Simulation summary

1. InAl2GaP2Sb2 (P1): PBEsol energy of formation -0.24 eV per atom
2. Ta4SeS11 (Pm): r2SCAN+rVV10 (remark: doubtful: it includes the strain energy of another functional's geometry) energy of formation -1.01 eV per atom
3. MgCd3Hf4Pt6 (Pm): HSE06 energy of formation -0.87 eV per atom
4. Ir4As4TeSe3 (R3): vdW-DF-cx (remark: doubtful: it includes the strain energy of another functional's geometry) energy of formation -0.48 eV per atom
5. KMg2Cd2As3 (R-3m): PBEsol energy of formation -0.44 eV per atom
6. NbCr2Se6 (C2/m), two-dimensional structure, number of layers: 1: r2SCAN+rVV10 energy of formation -0.70 eV per atom
7. CeHg3 (P63/mmc): HSE06 (remark: doubtful: it includes the strain energy of another functional's geometry) energy of formation -0.61 eV per atom
8. Ti3MoZn2 (Cmmm): PBEsol energy of formation -0.22 eV per atom
9. Sn3Te2S4, sheet: MACE-MPA-0 (machine-learned potential) energy of formation -0.28 eV per atom
10. Ca2PdIn8 (P4/mmm): r2SCAN energy of formation -0.44 eV per atom
11. InGa2B2P5 (R3m): HSE06 energy of formation -0.12 eV per atom
12. Li2CN2 (I4/mmm): r2SCAN energy of formation -0.84 eV per atom
13. MoNiP (P-62m): HSE06 energy of formation -0.61 eV per atom
14. AgCdAlTe3 (Cm): vdW-DF2 (remark: doubtful: it includes the strain energy of another functional's geometry) energy of formation -0.39 eV per atom
15. WMoS4 (Pc): PET-MAD-S 1.6+D3(BJ) (machine-learned potential) energy of formation -1.04 eV per atom
16. HfVO4 (C2/m): r2SCAN energy of formation -3.16 eV per atom
17. Sr2Cu2HfSe5 (C2/m): r2SCAN energy of formation -1.46 eV per atom
18. Mo2RuTe4 (P-1): PET-OMAD-S (machine-learned potential) energy of formation -0.25 eV per atom
19. Sc2Hf3N4 (P-3m1): r2SCAN energy of formation -1.89 eV per atom
20. Sn4PtS10 (C2/m), two-dimensional structure, number of layers: 1: rev-vdW-DF2 energy of formation -0.45 eV per atom
21. TiMnO4 (P2/c): PBEsol (remark: not the ground state) energy of formation -2.41 eV per atom
22. CsSnBiI5Br (Cc): PET-OMAD-S+D3(BJ) (machine-learned potential) energy of formation -1.10 eV per atom
23. InGaNSb (Pmn21): MACE-MPA-0 (machine-learned potential) energy of formation 0.07 eV per atom
24. MgLaIrSi2 (I-4m2): r2SCAN energy of formation -0.79 eV per atom
25. Co2Cu5Al5 (P3m1): PBEsol energy of formation -0.08 eV per atom
26. Ta5Nb3 (P4/mmm): PET-OMAD-S (machine-learned potential) energy of formation 0.00 eV per atom
27. GaAl3As3Bi (R3m): LDA energy of formation -0.24 eV per atom
28. WMoGe2Si2 (P4/mmm): PET-OMAD-S (machine-learned potential) energy of formation -0.32 eV per atom
29. YRh2Zn4 (P42/mnm): PET-MAD-S 1.6 (machine-learned potential) energy of formation -0.53 eV per atom
30. MgScTi4Co6 (I4/mmm): rVV10 energy of formation -0.39 eV per atom
31. Li2O (P42/mnm): MACE-MPA-0 (machine-learned potential) energy of formation -1.86 eV per atom [observed: Li2O (anti-fluorite, Fm-3m): formation enthalpy = -142.6 kcal/mol (298 K)]
32. V3B2 (Cmcm): HSE06 (remark: doubtful: it includes the strain energy of another functional's geometry) energy of formation -0.51 eV per atom [observed: V3B2 (P4/mbm): formation enthalpy = -303.76 kJ/mol (298 K)]